Q: What does r2SCAN give for Mg incorporated on the Si sublattice next to the O interstitial in 4H-carborundum (4H polytype, charge -2, on the Si site with 4 C at 1.88 to 1.89 Å and the C site with 4 Si at 1.88 to 1.90 Å) (remark: such values missed their lab check)?
A: The Si 2p binding energy shift from the defect-free crystal in the initial-state approximation, for one atom 2.8 Å from the defect centre (highest value of 3 site types at this distance) is -0.91 eV, the initial-state C 1s core-level shift ΔEB with respect to the perfect crystal for the atom at 2.8 Å from the defect centre is -2.09 eV, the initial-state Si 2p core-level shift ΔEB with respect to the perfect crystal for the atom at 2.9 Å from the defect centre is -0.86 eV, the initial-state C 1s ΔBE referenced to the defect-free host (1 atom, distance to defect center 3.1 Å, algebraic minimum over 2 nonequivalent sites at that distance) is -0.89 eV, the C 1s BE(defective) − BE(pristine), initial state only, single atom, higher-valued of 2 kinds of site at 3.1 Å from the defect centre is -0.78 eV and the initial-state Si 2p core-level shift ΔEB with respect to the perfect crystal for the atom at 3.1 Å from the defect centre is -1.00 eV.

Task: estimate the r2SCAN result for P incorporated on the Ge sublattice next to Sb incorporated on the Si sublattice in zincblende Si0.5Ge0.5 (an ordered alloy, charge 0) (remark: such values missed their lab check; one k-point can split like atoms by about 0.3 eV).
Answer: mean initial-state Si 2p binding energy shift of 2 atoms at 6.4 Å from the defect centre, relative to the pristine crystal -0.14 eV